1. C-type yttrium oxide, O-site Cl (Cl_{O}), charge 0, spin 1/2, about C1 symmetry, nucleus: Cl with 4 Y at 2.53 to 2.75 Å and 1 O at 2.89 Å, part of the defect, 2.64 Å from the atom with the most spin: HSE06 (remark: the isotropic part lacks core polarization; in a test radical the isotropic part was over 25% off the all-electron value) ³⁵Cl principal hyperfine coupling constant of smallest magnitude 10.4 MHz, intermediate-magnitude principal value of the ³⁵Cl hyperfine tensor 10.4 MHz, largest-magnitude principal value of the ³⁵Cl hyperfine tensor 12.1 MHz
2. 4H-silicon carbide, complex formed by C-site Cl and Si-site vanadium, 4H polytype, charge +3, spin 1/2, on the quasi-cubic site of C and the quasi-cubic site of Si, about Cs symmetry, nucleus: Cl with 3 Si at 2.30 to 2.31 Å and 1 V at 2.47 Å, part of the defect, 2.47 Å from the atom with the most spin: HSE06 (remark: the isotropic part lacks core polarization; in a test radical the isotropic part was over 25% off the all-electron value) ³⁵Cl principal hyperfine coupling constant of smallest magnitude -3.45 MHz, intermediate-magnitude principal value of the ³⁵Cl hyperfine tensor -4.44 MHz, largest-magnitude principal value of the ³⁵Cl hyperfine tensor -5.80 MHz